DFT results

Q: What does DFT (r2SCAN) give for orthorhombic CaPt₄Si₂ [#62]?
A: The V/N is 16.6 Å³ per atom.

Task: estimate the DFT-PBEsol result for cubic NiGaAl [#216].
Answer: V/N 14.7 Å³ per atom

Q: What does DFT (r2SCAN) give for hexagonal lithium borocarbide [#187] (no spin)?
A: The V/N is 7.7 Å³ per atom.

Q: What does r2SCAN+rVV10 give for tetragonal CsCl₂F [#123]?
A: The V/N is 29.5 Å³ per atom.